DFT results

GGA-PBEsol run on Li2TiMoO6 (space group P4/mmm) finished: calculated band gap = 0.00 eV
HSE06+D3(BJ)-ATM run on CdZnSeTe (space group R3m), (10-10) in-plane biaxial strain of -1.2% finished: calculated band gap = 1.55 eV
PW91 run on HfNb3O8 (space group Immm), at 12 GPa finished: calculated band gap = 0.00 eV
PBE0@PBE run on Mg3P2 (magnesium phosphide) (space group P-3m1) finished: calculated band gap = 2.48 eV [experimental value: Mg3P2 (Ia-3): band gap 1.6 eV (approximate value)]